DFT results

formula & space group & method & remark & enthalpy of mixing ΔH$_{mix}$ from the R$\bar{3}$m end members Mg$_{2}$AsBr and Mg$_{2}$AsCl [meV per atom] \\
\hline
Mg$_{8}$As$_{4}$Br$_{3}$Cl & R$\bar{3}$m & PBE+D3 & doubtful: the cell and its end members may not have kept one structure & 2.414 \\